Simulation summary

Sc$_3$Pd$_{12}$Sb (P4/mmm), neutral palladium monovacancy (site 1 of 5), 32-atom cell, μ$_i$ = μ$_i$(pure element) | SevenNet-0 (machine-learned potential) | ΔE$_f$: 1.68 eV
Sr$_8$Sb$_5$Te (I$\bar{4}$), neutral strontium monovacancy (site 1 of 2), 28-atom cell, μ$_i$ = μ$_i$(pure element) | GAM (remark: doubtful: it includes the strain energy of another functional's geometry) | ΔE$_f$: 2.13 eV
Y$_4$CNSe$_2$ (P2/m), neutral yttrium self-interstitial, 32-atom cell, μ$_i$ = μ$_i$(pure element) | SOGGA (remark: doubtful: it includes the strain energy of another functional's geometry) | ΔE$_f$: 4.89 eV
ZrCo$_2$Zn (P4/mmm), neutral cobalt monovacancy, 32-atom cell, μ$_i$ = μ$_i$(pure element) | DFT-PBEsol | ΔE$_f$: 1.42 eV
Ba2YB2O6Cl (P21/m), neutral O vacancy (site 3 of 4), 48-atom cell, from the pure elements | r2SCAN+D3(BJ)-ATM | ΔE$_f$: 6.70 eV
TiRhCu$_4$ (F$\bar{4}$3m), neutral rhodium monovacancy, 24-atom cell, μ$_i$ = μ$_i$(pure element) | SG4 | ΔE$_f$: 2.76 eV
MgTi$_2$Pd$_4$Zn (R$\bar{3}$m), neutral palladium antisite on the magnesium site, 32-atom cell, μ$_i$ = μ$_i$(pure element) | r2SCAN+SOC | ΔE$_f$: 0.33 eV
YZnGa$_2$ (P4/mmm), neutral gallium antisite on the zinc site, 32-atom cell, μ$_i$ = μ$_i$(pure element) | r2SCAN+SOC (remark: doubtful: it includes the strain energy of another functional's geometry) | ΔE$_f$: -0.32 eV